DFT results

Compound & System & Theory & Remark & ⁶⁷Zn C_Q magnitude averaged over all sites [MHz] & Mean absolute ⁶⁷Zn C_Q of the 14 ZnO4 sites [MHz] & Mean absolute ⁶⁷Zn C_Q of the 10 ZnO5 sites [MHz] \\
\hline
InGaZnO$_4$ in the amorphous phase & 24 Zn atoms, quenched sample no. 6, free of defects & r2SCAN with semicore states & such values missed their lab check; a learned potential made the glass & 22.2 & 24.2 & 19.3 \\